DFT results

Calculations on Hf6BGe2 [P31m] with r²SCAN yield a density of states within about 0.4 eV of the Fermi energy of 0.573 states/eV per atom.
With HSE06, we obtain for a Cd atom occupying a Mg lattice site (next to 4 Ir, 4 Li and 6 Mg) in IrMgLi2 [P-43m] (1 in 8) a density of states within about 0.4 eV of the Fermi energy of 0.259 states/eV per atom.
Calculations on a thin film exposing the (100) face of Cu8Au2Si (about 13 Å thick (on the ordered crystal's own axes), with Li for the outermost Au) with WC yield a computed band-gap energy of 0.0 eV.
Calculations on Be3Ba3As2PH3 [R3] with r²SCAN (remark: doubtful: two programs disagree under PBEsol) yield a directionally averaged hole effective mass (harmonic mean) of 1.218 m0.
With r2SCAN+D3(BJ)+SOC, we obtain for ordered Zn0.5Hg0.5Te0.125S0.125Se0.75 [Pm] (remark: doubtful: it includes the strain energy of another functional's geometry) an energy of mixing ΔE_mix (reference states: Zn2Hg2SSe3 and Zn2Hg2TeSe3, both in space group R3m) of 1.995 meV atom⁻¹.
With HSE06, we obtain for Bi2Sr2O5 [Pnma] a computed band-gap energy of 3.2 eV.
Calculations on the neutral Co vacancy in GaCoMo [I4mm] (27-atom cell, from the pure elements) with SevenNet-l3i5 (machine-learned potential) (remark: doubtful: it relaxed to a cell whose proportions differ from the given one's by over 8%) yield a defect formation enthalpy ΔHf of 1.0 eV.
With LDA, we obtain for SiTe [Cmc21] (remark: doubtful: it relaxed to a cell whose proportions differ from the given one's by over 8%) a cell volume per atom of 26 Å^3/atom.
With r²SCAN, we obtain for BiZrHf (010) [Pnma] (7.8 Å film) a work function φ of 3.5 eV.
With HISS+SOC, we obtain for Al2ZnAu2 [Pmmn] a computed band-gap energy of 0.0 eV.
With HSE06, we obtain for TaW2B6 [R-3m] (remark: doubtful: it includes the strain energy of another functional's geometry) an E_f of -0.3 eV per atom.
Calculations on ZnCaSbH (11-20) [R-3m] (8.6 Å film) with HSE06 yield a computed band-gap energy of 1.9 eV.
With HSE06, we obtain for OsBa2H6 [Fm-3m] a cell volume per atom of 14 Å^3/atom.
Calculations on Ni2PtCo3Mn2 [Cmmm] with r²SCAN yield a cell volume per atom of 12 Å^3/atom.
With LDA+U, we obtain for AmRbO2F2 (11-20) [R-3m] (4.2 Å film) a VBM depth below vacuum of 5.6 eV.
Calculations on the neutral Al vacancy (site 4 of 5) in Al9CoRuMo [P1] (36-atom cell, from the pure elements) with PET-OMat-S (machine-learned potential) yield a defect formation enthalpy ΔHf of 1.1 eV.